Computed values

compound	symmetry	system	functional	remark	specific surface energy [J/m²]
orthorhombic LuMgAlO₄	Pnma	(001) slab	r2SCAN meta-GGA	-	1.55
triclinic Mg₁₁Cd₆Zn₁₂GeSe₃₀	P1	(010) slab	r2SCAN meta-GGA	-	0.41
C14 MgCo₂	-	(112̄0) slab	r2SCAN meta-GGA	-	1.72
Ba4Nb3F23	Cc	(130) surface	r2SCAN meta-GGA	perhaps lowered by a distortion	0.47
monoclinic (COS)(CO₂)₇	P2₁	(100) slab	r2SCAN+rVV10	-	0.12
orthorhombic Ti₃O	Pmma	(011) slab	r2SCAN meta-GGA	-	2.26
RhPdAuIn2	P2/m	(100) surface	r2SCAN+rVV10	-	1.41
trigonal InGeSe₃	P3̄1m	(0001) slab	r2SCAN+rVV10	-	0.14